ordered Mg0.625Zn0.375O (space group R3m)
functional: rigid-ion Morse (force field)
V/N: 9.4 A^3/atom

Pb3HfTi2O9 (space group P4/mmm)
functional: GGA-PBEsol
CBM effective mass: 0.71 m_0

GaTe, sheet
functional: r²SCAN
E_vac − E_CBM: 3.70 eV

Mg3Sb2 (space group P-3m1)
functional: GW (G₀W₀@PBE)
calculated minimum direct band gap: 1.675 eV

WO3 (space group P4/nmm), -3% biaxial strain in the (110) plane
functional: GGA-PBE
remark: without LO-TO splitting
highest phonon wavenumber at q = 0 (without LO–TO splitting): 1098 cm⁻¹

Ta3VSe10 (space group Cm), (001) in-plane biaxial strain of +1%
functional: GGA-PBEsol
DOS within ~0.4 eV of EF: 0.504 states/eV per atom
E_strain: 1.045 meV/atom
mean in-plane stress (negative in compression): 0.674 GPa

TiCo6Ge6 (space group P6/mmm), +1% biaxial strain in the (11-20) plane
functional: TPSS
DOS within ~0.4 eV of EF: 0.752 states/eV per atom

ThRu2Si2 (space group I4/mmm)
functional: GGA-PBEsol
DOS within ~0.2 eV of EF: 0.494 states/eV per atom
GH: 92.71 GPa
polycrystalline Young's modulus (Hill): 237.5 GPa
single-crystal elastic constant C11: 292.7 GPa
single-crystal elastic constant C12: 161.5 GPa
single-crystal elastic constant C13: 112.8 GPa

hexagonal GeSb4Te7, (0001) in-plane biaxial strain of -1%
functional: rev-vdW-DF2
ε⊥ (normal to the (0001) plane): 1.079 %

B13C2 (space group R-3m), -0.75% biaxial strain in the (10-10) plane
functional: r2SCAN+rVV10
DOS within ~0.4 eV of EF: 0.194 states/eV per atom

Ca4P2O (space group I4/mmm), (110) in-plane biaxial strain of +0.75%
functional: rev-vdW-DF2
V/N: 21.9 A^3/atom

YNi2Ga2C (space group I4/mmm)
functional: SCAN
DOS within ~0.2 eV of EF: 0.440 states/eV per atom

SnCuPF (space group P4/mmm)
functional: PET-MAD-S 1.6 (machine-learned potential)
V/N: 17.4 A^3/atom

ordered In0.5Al0.5P0.5Sb0.5 (space group R3m), (0001) in-plane biaxial strain of +2%
functional: DFT-LDA
a-axis length: 4.270 Å
lattice parameter c: 20.68 Å
density: 4.492 g/cm^3
mean distance to the closest neighbouring atom: 2.560 Å
shortest Al–X distance (X in the first shell): 2.534 Å
longest Al–neighbour distance in the first coordination sphere: 2.639 Å

ordered Sc0.5In0.25Ga0.25N (space group Pmm2), (001) in-plane biaxial strain of +1%
functional: SCAN
CBM effective mass: 0.32 m_0

SnSiO4 (space group F-43m)
functional: GGA-PBEsol
remark: without LO-TO splitting
highest phonon wavenumber at q = 0 (without LO–TO splitting): 1084 cm⁻¹